Mg2MoO4 in P4122 by r2SCAN+U -> bulk modulus 151 GPa
Zr$_{5}$C$_{3}$N$_{2}$ in R-3m, Ne$_{\mathrm{i}}$ center by DFT-r2SCAN -> binding energy of one added Ne atom -6.71 eV, volume that one added Ne atom takes up 13.8 Å³, change of the cell's net moment with one Ne atom added 0.00 μB
Ti$_{3}$NbAl$_{2}$(10-13) surface in P-3m1 by DFT-r2SCAN -> work function 4.03 eV
Zr$_{3}$Ge$_{2}$ in P4/mbm by r2SCAN+rVV10 -> energy of formation -0.92 eV per atom